DFT results

When the reaction O-AsCl2* + H2O → O-AsCl(OH)* + HCl (co-reactant's ligand exchange; following O-H* + AsCl3 → O-AsCl2* + HCl; the grafted As is bonded to one O of the surface) on α-cristobalite SiO2(101) with 4.9 single silanols per nm² (1.63 nm² cell) is calculated with r2SCAN+rVV10, the energy of the slab's highest occupied state with respect to vacuum after reaction and desorption of any gaseous byproduct is -7.97 eV, the E<sub>LUMO</sub> of the reacted slab vs. vacuum (any gas-phase product removed) is -2.20 eV and the Δμ<sub>⊥</sub> per cell after the step vs. the surface before it (positive outward, any gas product removed) is 0.03 e Å. When the etch step Br2(g) → Br (on a further Ge and a further Ge) + Br (on a further H), with the surface's Ge-Ge and Ge-H parted, which frees HBr (the first reaction of Br2 near the Ge-Ge back bond of (*Ge)(*GeH)2GeH) on Ge(110):H (1 H per top Ge) (cell area 1.36 nm²) is calculated with r2SCAN+rVV10 (remark: its k-points omit Γ, so the gap may be too wide), the E<sub>HOMO</sub> − E<sub>vac</sub> of the slab before reaction is -4.97 eV and the energy of the lowest unoccupied state of the initial slab, referenced to vacuum is -2.84 eV.